compound	symmetry	method	result
YInSiGeO7	P1	MACE-MPA-0 (machine-learned potential)	shear modulus (Hill average) 50.97 GPa; Young's modulus (Hill average) 134.8 GPa
TaNbW2S8	Pm	PET-OMAD-S (machine-learned potential)	shear modulus (Hill average) 68.76 GPa; Young's modulus (Hill average) 121.4 GPa; Poisson's ratio (Hill average) -0.117; longitudinal speed of sound in a polycrystal 4.219 km/s; transverse speed of sound in a polycrystal 3.136 km/s; elastic Debye temperature 384.8 K
AlBNAs	R3m	PET-OMAD-S (machine-learned potential)	shear modulus (Hill average) 87.79 GPa; Young's modulus (Hill average) 219.6 GPa; elastic constant C11 295.3 GPa; elastic constant C12 80.60 GPa; elastic constant C13 67.01 GPa; elastic constant C33 301.8 GPa
ordered Na0.5Li0.5S	P63/mmc	PET-OMAD-S (machine-learned potential)	shear modulus (Hill average) 9.30 GPa; Young's modulus (Hill average) 25.42 GPa; elastic constant C11 54.94 GPa; elastic constant C12 24.58 GPa; elastic constant C13 15.31 GPa; elastic constant C33 65.65 GPa